First-principles data

Al(C2H5)(acac)* → Al(C2H5)* + acac* on CoAl(110) (Al/Co termination), acac: acetylacetonate by harmonic transition-state theory on optB88-vdW//rev-vdW-DF2 (remark: the same calculation in rev-vdW-DF2 missed its lab check on barriers; the program warned about an electronic state; the saddle has no imaginary mode on a rigid slab; DFT didn't follow the whole path) → log10 kf(200 °C) in s⁻¹ 4.2, log10 kf(300 °C) in s⁻¹ 5.8, log10 kf(400 °C) in s⁻¹ 7.0
beta-Ga2O3, nitrogen at the oxygen position (N_{O}), charge +2, spin 1/2, on the O site with 3 Ga at a mean 1.91 Å, about C1 symmetry, nucleus: O with 1 N at 1.35 Å and 1 Ga at 1.96 Å, 1.35 Å from the atom with the most spin by DD-PBE0 on HSE06 geometries → isotropic hyperfine interaction with the oxygen-17 nucleus -29.5 MHz, anisotropic part b of the ¹⁷O hyperfine interaction (A∥ = a_iso + 2b) -43.5 MHz, ¹⁷O quadrupole coupling constant -11.2 MHz, spin density integrated over the atom's Voronoi cell 0.238 electrons
the reaction SiBr3I* → SiBr3* + I* on Si-terminated C49-TiSi2(021) (axes a < c < b) by harmonic transition-state theory on RPBE//rev-vdW-DF2 → log10 of the reverse rate constant in s⁻¹ at 300 °C, per site at unit coverages 2.9, log10 of the reactive sticking coefficient at 300 °C -8.6
a-In–Ga–Zn–O with cation ratio In:Ga:Zn = 10:1:1, H atom (of a hydroxyl; nearest O at 0.989 and 1.92 Å; its O has Ga at 1.95 Å (which has 4 O), In at 2.40 Å (6 O), In at 2.58 Å (6 O)) at interstitial H (charge -1; as a hydroxyl; nearest metals Ga at 2.4 Å, In at 2.8 Å, In at 3.0 Å, In at 3.1 Å and In at 3.1 Å) by LAK on r2SCAN geometries (remark: such values missed their lab check, which had only other elements; a learned potential made the glass; metals trap two of the electrons, and in HSE06 such forms are almost never as stable as charge +1; includes a lasting rearrangement of the glass) → ²H quadrupole coupling C_Q (eQV_zz/h) 0.228 MHz, quadrupole asymmetry parameter η 0.10
a-In–Ga–Zn–O with cation ratio In:Ga:Zn = 5:1:3, O atom (bonded to 2 In, 1 Ga and 1 Zn at 1.86 to 2.41 Å), defect-free, quenched sample 4 by r2SCAN with semicore states (remark: such values missed their lab check; a learned potential made the glass) → ¹⁷O quadrupolar coupling constant C_Q -3.71 MHz
Langmuir-Hinshelwood step hfac* + HCOOH* → Hhfac* + HCOO* on Ru(0001), Hhfac: hexafluoroacetylacetone (enol), hfac: hexafluoroacetylacetonate by optB88-vdW//rev-vdW-DF2 (remark: not checked against measurements) → reaction energy at infinite separation of the adsorbed species -0.63 eV
low-density a-InGaZnO4 model with ρ = 4.75 g·cm⁻³, O atom (neighbours In at 2.08 Å (which has 4 O), In at 2.10 Å (5 O), In at 2.23 Å (5 O), In at 2.56 Å (6 O)), defect-free, quenched sample 1 by r2SCAN ΔSCF (remark: not checked against measurements; a learned potential made the glass) → ΔBE(O 1s) relative to the O mean in the defect-free film -0.06 eV
amorphous InGaO_x (In/Ga = 3/1), O atom (bonded to 2 In and 1 Ga; 3.12 Å from the defect) at an O vacancy (charge +2; the missing O was bonded to 3 In; nearest metals In at 2.3 Å, In at 2.5 Å, In at 2.6 Å, In at 2.6 Å and Ga at 3.5 Å) by r2SCAN (remark: such values missed their lab check; a learned potential made the glass; the sign means little, as η is near 1) → ¹⁷O quadrupolar coupling constant C_Q 4.72 MHz, quadrupole asymmetry parameter η 0.98
(0001) face of alpha-quartz SiO2 bearing 9.7 geminal silanols per square nanometer, etch step (*O)2SiF2 + PF5(g) → (*O)SiF3 + *OPF4 (PF5 breaking the Si-O back bond), 1.44 nm² cell by RPBE//r2SCAN+rVV10 (remark: not checked against measurements) → initial-state adsorption energy Ead (negative for binding) 0.09 eV, ΔE_rxn from isolated reactants to product 3.73 eV, ΔEr for the best of the sites examined (separated reactants to product) 3.71 eV
ZrO2:Y (Pca2₁, 6.25% cation-site substitution, 1.56% of O sites vacant for charge balance), (001) film at -1% biaxial strain, one quasi-random Zr30Y2O63 cell, uniform polarization reversal with the polar and spacer layers swapping roles by PBEsol (remark: the same calculation in r2SCAN+rVV10 missed its lab check; real films switch at far lower fields) → intrinsic switching field from the maximum slope of the energy path, forward 7.3 MV/cm, Ec,int from the path's maximum slope, backward direction 5.0 MV/cm
clean Si0.75Ge0.25(001)-2×1, band of the rock of SiH3 bonded to Si (mixed with the motion of the slab's own bonds; 2 modes per cell) at the reacting site after the step SiH4(g) → SiH3* + H* (at the two atoms of one dimer (bare Si and bare Si)), 2.4 nm² cell by r2SCAN+rVV10 (remark: the product may have lower forms) → intensity-weighted band center in the harmonic approximation 517 cm⁻¹, harmonic wavenumber after deuteration (H → D) 411 cm⁻¹
a-In–Ga–Zn–O with cation ratio In:Ga:Zn = 1:4:1, Ga atom (bonded to 4 O; 3.60 Å from the defect) at an O vacancy holding one H (charge +1; as H on metal; the missing O was bonded to 3 Ga; nearest metals Ga at 1.8 Å, Ga at 2.0 Å, Ga at 2.1 Å, Ga at 2.8 Å and Ga at 3.4 Å) by HSE06 on r2SCAN geometries (remark: such values missed their lab check; a learned potential made the glass) → C_Q(⁷¹Ga) -17.8 MHz
otherwise clean Si(001)-2×1, reaction CH3* + H* → CH4(g) (recombinative desorption) at neighbouring atoms of two dimers in one row (Ge-CH3 and Ge-H), 2.36 nm² cell by HSE06-D3(BJ)//r2SCAN+rVV10 (remark: r2SCAN+rVV10 missed its lab check on barriers; the reference surface relaxed to a lower form) → activation energy Ea 2.39 eV, reverse activation barrier measured from the adsorbed final state 1.81 eV
OH-terminated amorphous Al2O3 (7.2 OH nm⁻²), reaction [C6H6N]* + Mo(CO)6 → [C6H6N]Mo(CO)5* + CO at a full inhibitor layer of aniline (bound by aniline + OH* → C6H6N* + H2O; 4.5 per nm²), less one molecule per cell,, 1.11 nm² cell by r2SCAN+rVV10 (remark: not checked against measurements; one patch of a glass that a learned potential made; the slab has a lower form) → saddle-point energy relative to the isolated reactants 1.17 eV, Ea from the adsorbed state 1.65 eV, reaction energy to the adsorbed products, relative to the separated reactants 0.49 eV, reaction energy from the separated reactants to the separated products 0.50 eV
the gas-phase dissociative electron attachment e⁻ + InCl2Br → InCl2 + Br⁻ by CCSD(T)//ωB97X-D3(BJ) (remark: not checked against measurements) → thermodynamic threshold energy at 0 K -0.07 eV
anion dissociation (CHFCl⁻ → CHF + Cl⁻, gas phase) by ωB97M-V//ωB97X-D3(BJ) (remark: not checked against measurements) → ΔE_diss(0 K) 1.00 eV
octafluorocyclobutane adsorbed on a free monolayer of MoS2, coverage 0.72 per nm², intact by r2SCAN+rVV10 → slab deformation energy 0.00 eV, E_def(adsorbate) 0.00 eV, interaction energy (E_int) of the distorted fragments, adsorbate and surface -0.34 eV, non-local dispersion part of the adsorption energy -0.27 eV
gas-phase dissociative ionization e⁻ + B(vinyl)3 → B(vinyl)2 + C2H3⁺ + 2 e⁻ by ωB97M-V//ωB97X-D3(BJ) (remark: not checked against measurements) → thermodynamic threshold energy at 0 K 13.05 eV
initially bare Rh(100), after adsorbing 3.5 O per nm², 1.15 nm² cell by r2SCAN+rVV10 (remark: from a provisional projection; its electronic state is in doubt) → pre-modification mean ICOHP of the Rh-Rh back bonds that survive, at surface Rh that becomes bonded to 1 added O -1.33 eV, final-state average ICOHP of the unbroken back bonds to Rh of surface Rh atoms having 1 added O neighbours -1.20 eV
Ir3Zr5 in #193, r2SCAN structure by r2SCAN + Boltzmann transport with a constant mean free path (remark: this method missed its lab check; the bands' parts of the mean Hall coefficient nearly cancel, so unequal scattering could change even its sign; so anisotropic that a polycrystal's value can lie far from the mean) → low-field Hall coefficient R0 for H ∥ a at T = 295 K 1.47 ×10⁻¹⁰ m³/C, normal Hall coefficient at 295 K in a weak magnetic field parallel to c (negative for n-type conduction) -13.8 ×10⁻¹⁰ m³/C, ordinary Hall effect (OHE) coefficient averaged over orientations at 295 K (weak field, negative for electrons) -3.63 ×10⁻¹⁰ m³/C
2×1-reconstructed Si(100) with both atoms of each dimer terminated by one H apiece, reaction Si-H* + BuPO3H2 → Si-O2P(OH)Bu* + H2 (BuPO3H2 = butylphosphonic acid), 1.18 nm² cell by rev-vdW-DF2//r2SCAN+rVV10 (remark: r2SCAN+rVV10 missed its lab check on barriers) → Ea from the adsorbed state 0.82 eV, saddle-point energy relative to the isolated reactants 0.17 eV
gaseous Ir(CO)(PH3)⁺, singlet, cation of: carbonyl(phosphine)iridium by r2SCAN-D4//ωB97X-D3(BJ) → electronic energy of the triplet state with respect to the singlet state 0.53 eV
peroxo species hosting self-trapped holes (charge state +2) in amorphous In-Ga-Zn-O (cation composition 2:1:2), on atoms within a few Å of an O site at the top of the valence band, originally bonded to Zn at 1.98 Å, In at 2.13 Å, In at 2.14 Å, Fermi level at the conduction band minimum, against the perfect film by HISS (remark: a learned potential made the glass; not checked against measurements, and a related check on crystals missed; one site in one model) → formation energy in charge state +2 3.03 eV
MoO(CH3)Cl3 on Mo(111) by rev-vdW-DF2 (remark: some starts fell apart, so it may be short-lived) → sum of net atomic Bader charges over the adsorbate -1.89 e, adsorption-induced work function change at a coverage of one adsorbate per 1.2 nm² 0.32 eV, wavenumber of the stiffest harmonic adsorbate mode 3056 cm⁻¹
the reaction NbH2Cp2* → NbH2(Cp)* + (Cp)* on Si-terminated NbSi2(10-12) by RPBE//rev-vdW-DF2 (remark: a much lower path may exist; the saddle is mainly another motion than the bond's breaking) → forward activation barrier from the adsorbed reactant 2.18 eV
initially bare Ir(111), after adsorbing 11.8 Br per nm², reaction Br(g) → Br(surface), 0.76 nm² cell by r2SCAN+rVV10 (remark: this method missed its lab check; a rebuilt layer, which a real surface needn't reach) → mean reaction energy between zero coverage and this coverage -2.46 eV
an O vacancy near the interface of SiO2 on 4H-SiC(11-20), 0.6 Å into the amorphous SiO2 from interface 2, at a site bonded to 1 C + 1 Si by HSE06 (remark: one site in one model; this method missed its lab check) → (+1/0) charge transition level above the VBM of 4H-SiC 1.10 eV, +1/0 transition level below the CBM of 4H-SiC 2.04 eV, (+1/0) charge transition level above the VBM of amorphous SiO2 3.21 eV, E_CBM(a-SiO2) − ε(+1/0) 4.26 eV
gas-phase reaction AlH2(CH3CH(CH3)O) → AlH2(CH3) + CH3CHO by ωB97M-V//PBE0-D3(BJ) (remark: this method missed its lab check on main-group barriers; the saddle lies below the separated products) → one-step enthalpy of activation, 298 K 158.3 kJ mol⁻¹
amorphous InGaO_x (In/Ga = 1/2), O atom (bonded to 3 Ga at 1.86 to 1.94 Å), defect-free, quenched sample 2 by r2SCAN (remark: such values missed their lab check; a learned potential made the glass) → ¹⁷O quadrupolar coupling constant C_Q 5.26 MHz, quadrupole asymmetry parameter η 0.20
aqueous cleavage of the Si-Cl bond of Si(SiH3)3-Cl (a cluster model of silicon after a halogen's etch) by HO2⁻ (keeping its O-O bond), 3 further explicit waters, etchant at 1 mol/L, associative path by ωB97M-V/SMD//B3LYP-D4 (remark: this method missed its lab check) → Gibbs energy change ΔG for forming the prereaction complex from the separated reactants at 25 °C 38.5 kJ mol⁻¹, G(adduct intermediate) − G(separated reactants) at 25 °C 5.8 kJ mol⁻¹, ΔG(TS2, Si–Cl cleavage + H transfer) vs. separated reactants at 25 °C 18.4 kJ mol⁻¹, G(product complex) − G(separated reactants) at 25 °C -58.1 kJ mol⁻¹
dissociative electron ionisation of an isolated TaCl4I molecule into TaCl4⁺, atomic iodine and 2 outgoing electrons by r2SCAN-D4//ωB97X-D3(BJ) (remark: not checked against measurements) → thermodynamic threshold energy at 0 K 9.29 eV
fourth transition state in the aqueous cleavage of the Si-O bond of SiF3-OSiH3 (a cluster model of SiO2) by water (helped by HF), 3 further explicit waters, etchant at 1 mol/L, associative path; at this point: Si-O breaks by ωB97M-V/SMD//B3LYP-D4 → Wiberg index of the scissile Si–O bond to the leaving group 0.13, intrinsic atomic orbital (IAO) charge on the Si center 2.08 e, IAO-derived partial atomic charge on the O being displaced -0.89 e